Simulation summary

| crystal | space group | system | theory | remark | result | lab value |
|---|---|---|---|---|---|---|
| AsNb$_{4}$P$_{3}$ | C2, No. 5 | - | PBE | - | shortest Nb–neighbor distance in the first coordination shell 2.531 angstrom; distance from niobium to the furthest atom in its first coordination sphere 2.598 angstrom | - |
| Ga$_{2}$NP | Amm2, No. 38 | - | LDA | - | atomic volume 17.2 Å^3/atom | - |
| bcc Ba | - | - | PBEsol | - | lattice constant a 4.891 angstrom; volumetric mass density 3.899 g cm⁻³; average nearest-neighbor distance 4.235 angstrom | a = 5.02 Å (bcc), density 3.594 g/cm³ (at STP) |
| Ag$_{2}$BaMgO$_{8}$P$_{2}$ | P$\bar{3}$m1, No. 164 | - | PBEsol | - | hole eff. mass (directional harmonic avg.) 1.552 m₀; shear modulus (VRH average) 34.97 GPa; Hill-averaged Young's modulus 93.92 GPa; elastic stiffness coefficient c$_{11}$ 171.2 GPa; elastic stiffness coefficient c$_{12}$ 83.87 GPa | - |
| AlAs$_{3}$InTl | Cm, No. 8 | - | PET-OMat-S (machine-learned potential) | - | ΔH$_{f}$ -0.19 eV/atom | - |
| Ag$_{5}$CuSn$_{2}$ | Pmm2, No. 25 | ε_[010] = -1%, uniaxial | r2SCAN | - | distance from tin to the furthest atom in its first coordination sphere 3.053 angstrom; average transverse strain 0.365 % | - |
| 4H-CSi | - | +2% (0001) biaxial strain | PBEsol | doubtful: the result may have an error that comes from the set-up or the analysis | conduction-band effective mass 0.34 m₀ | unstrained CSi (4H, P63mc): electron mass 0.36 m_e (conductivity) |
| Pb4TeSe3 | Pm-3m | -3.6% uniaxial strain along [111], other dimensions held | GFN1-xTB (tight binding) | without LO-TO splitting | highest Γ-point phonon frequency 126 cm⁻¹ | - |